Ga3Zn7 (P-1), neutral Ga_Zn center (site 3 of 4), 30-site supercell, μ_Zn at the Zn-rich limit by mBEEF (remark: doubtful: it includes the strain energy of another functional's geometry) => formation enthalpy -0.09 eV
LaZnGe2 (Cmcm) by PBEsol => K_0 79 GPa
Al3Ni2Ru3Ti2 (P4mm) by PET-OMat-S (machine-learned potential) => formation energy -0.69 eV per atom
FeCu4S4 (I-42m) by r2SCAN => average volume per atom 16.6 Å³ per atom
Rh6SrAs4 (P-6m2), Ge_As center (9-fold site), substitution level 1/12 by MACE-MPA-0 (machine-learned potential) => substitutional energy -0.29 eV
Li2ZnSi (P63/mmc) by HSE06 => computed E_g 0.00 eV
Ir5W4Mg (P4/mmm) by rev-vdW-DF2 (remark: doubtful: it includes the strain energy of another functional's geometry) => formation energy -0.31 eV per atom
Ga7Ir2Sc (Fmmm), Hg_Ga center (4-fold site), substitution level 1/21 by vdW-DF2 => density of states within about 0.4 eV of the Fermi energy 0.437 states/eV per atom
Ag4Mg2Sr (I4/mmm), (100) surface plane, 3.6 Å thick by HISS => workfunction 4.20 eV
Y6SbP2Se3 (P-1), S_P center, substitution level 1/6 by BEEF-vdW => density of states within about 0.4 eV of the Fermi energy 0.356 states/eV per atom
Zn4MoZr (F-43m), Mn_Mo center, substitution level 1/4 by AM05 => density of states within about 0.4 eV of the Fermi energy 0.595 states/eV per atom, spin polarisation of the electronic states near the Fermi level -14.26 %, maximum site-projected spin moment 3.229 μ_B
PdV (P4/mmm), (110) surface plane, 7.5 Å thick by MEAM (force field) => surface energy σ 2.40 J/m^2
zircon-type ScVO4 (I41/amd), Li substituting for Sc, 1 in 6 by r2SCAN => unit-cell edge length a 6.791 Å, c-axis length 6.136 Å, average distance from the dopant site to its 8 nearest neighbors 2.338 Å, volume change per atom 0.639 %
Cu2MgSiS2TeSe (Cm) by PBEsol => conduction-band effective mass 0.22 mₑ
AlGaCu2O4 (Pmma) by r2SCAN => unit-cell edge length a 11.36 Å, cell length b 2.904 Å, c-axis length 5.044 Å
ilmenite-type CuVO3 (R-3), Te substituting for V, 1 in 8 by HSE06 => computed maximum bandgap in the neighbourhood of the Fermi energy 0.864 eV, computed energy gap between occupied and unoccupied states 0.000 eV
Ga2BAs2Sb (Imm2) by HSE06 => K_0 81 GPa
Au2Tl2Th2Se5S (Amm2) by PBEsol => photon energy at which the absorption coefficient reaches 10 μm⁻¹ 2.137 eV, reflectance (589 nm) 38.71 %, 589 nm refractive index 4.250, optical constant k at λ = 589 nm 0.415, 193 nm refractive index 1.810, optical constant k at λ = 193 nm 1.882
Zn3Cd2O5 (R-3m), In_Cd center, substitution level 1/8 by HSE06 (remark: doubtful: it includes the strain energy of another functional's geometry) => substitutional energy -0.08 eV
SrMgNiGa (R3m), Ba substituting for Sr, 1 in 8 by rev-vdW-DF2 => density of states within about 0.4 eV of the Fermi energy 0.676 states/eV per atom
ZrTi2SnS8 (P3m1), neutral Sn-on-S antisite (site 1 of 8), 36-atom cell, from the pure elements by LDA (remark: doubtful: it includes the strain energy of another functional's geometry) => formation enthalpy 1.66 eV
Cu2ScLuO2S2 (P4mm) by r2SCAN => unit-cell edge length a 3.694 Å, c-axis length 8.288 Å, D_calc 6.507 g/cm3, ⟨d_NN⟩ 2.244 Å, mean nearest-neighbour (NN) distance of sulfur for a coordination number of 4 2.390 Å
orthorhombic cobalt diselenide, (010) surface plane, 8.6 Å thick by BEEF-vdW => workfunction 5.42 eV
InLa2MgN (P4/mmm), neutral V_Mg center, 30-atom supercell, referenced to the pure elements by r2SCAN => formation enthalpy 1.20 eV